Within r²SCAN+rVV10, the etch step (*N)2SiF2 + FNO(g) → (*N)SiF3 + *N(NO) (FNO breaking the Si-N back bond; once the site has reacted with 1 HF; the site also has a dative bond to *NH2) on β-Si3N4(0001) with 6.0 × 10¹⁴ F/cm² and 6.0 × 10¹⁴ NH/cm² (1.50 nm² slab model) (remark: charges from the smooth valence density) is found to have a combined Bader charge of the atoms originally in the gas phase, with the products still adsorbed of -0.85 e.
Within DFT-r2SCAN, an O atom (bonded to 4 Zn; 3.17 Å from the defect) at an O vacancy with one H 2.2 Å away (charge -1; as H on metal; the missing O was bonded to 1 In and 3 Zn; the metals nearest to the vacant site are Zn at 1.6 Å, In at 1.9 Å, Zn at 2.1 Å, Zn at 2.2 Å and Zn at 3.2 Å) in amorphous In-Zn mixed oxide with a molar In-to-Zn ratio of 1:3 (remark: such values missed their lab check; a learned potential made the glass; the structure isn't a minimum in HSE06; it may ionize in a larger cell; metals trap two of the electrons, and in HSE06 such forms are almost never as stable as charge +1) is found to have a ¹⁷O quadrupole coupling constant (C_Q) of 3.13 MHz and a η_Q of 0.59.
a single Zr adatom at a B-type step on Zr(0001) was studied in transition-state theory on PBEsol (remark: the same calculation in r2SCAN+rVV10 missed its lab check on barriers; the prefactor is assumed, and may be tenfold off), where its push-out rate per path for descending the step at 25 °C equals 8.7e+08 s⁻¹, its push-out rate per path for descending the step at 100 °C equals 3.8e+09 s⁻¹, its push-out rate per path for descending the step at 250 °C equals 2e+10 s⁻¹ and its push-out rate per path for descending the step at 400 °C equals 5e+10 s⁻¹.
Within r²SCAN+rVV10//rev-vdW-DF2, HCOO adsorbed on a (211) rhodium surface already carrying 1.7 acetylacetonate groups per square nanometer (1.78 nm² cell, acac: acetylacetonate) (remark: the same calculation in rev-vdW-DF2 missed its lab check on clean surfaces; the slab's lower magnetic state isn't used; the clean surface's cell may differ in width) is found to have a ΔE_ads relative to the clean surface (positive = weaker adsorption) of 0.01 eV.